crystal; symmetry; system; functional; remark; average electron effective mass [m_0]
Ba2MoWO8; P2/c; 2 + 2 superlattice; DFT (PBEsol); -; 2.21
Pb2Sn2TeSSe2; Cm; 1 + 1 superlattice; r2SCAN+rVV10; -; 0.21
LiHg2InSe2S2; P-4; 2 + 2 superlattice; DFT (r2SCAN); -; 0.14
K6OSe2; P-3m1; -; DFT (r2SCAN); -; 0.34
TiSiO4; I41md; -; DFT (PBEsol); -; 1.87
K2AlRhSeS3; Cm; 2 + 2 superlattice; DFT (PBEsol); -; 1.12
Hf2Fe3As2; R3m; -; DFT (r2SCAN); -; 0.95
Li2TaNbO4; P-3m1; 2 + 2 superlattice; DFT (PBEsol); -; 2.30
PNBrCl; Cm; 1 + 1 superlattice; MS1; doubtful; 2.72
In2SeS; P2/m; 1 + 1 superlattice; r2SCAN+D4; -; 0.27
Cs2Zn2AsP; P-3m1; 2 + 2 superlattice; DFT (PBEsol); doubtful: the gap is so narrow that the bands may be inverted; 0.33
SrY2Se2S2; P2/m; 1 + 1 superlattice; vdW-DF3-opt2; doubtful; 0.43